DFT results

HSE06 + spin-orbit coupling predicts that holes in TeSe2 (R-3m) has a maximum S²σ/τ at 300 K of 17 ×10¹⁰ W/(m K² s), a maximum S²σ/τ at 600 K of 34 ×10¹⁰ W/(m K² s) and a maximum S²σ/τ at 900 K of 55 ×10¹⁰ W/(m K² s).